Calculated properties

LAK predicts that the barium strontium hafnium oxide BaSrHf6O12 (space group R3m, #160) (remark: doubtful: it includes the strain energy of another functional's geometry) has an energy of mixing from BaHf3O6 and SrHf3O6 in the R3m structure of 8.416 meV/atom.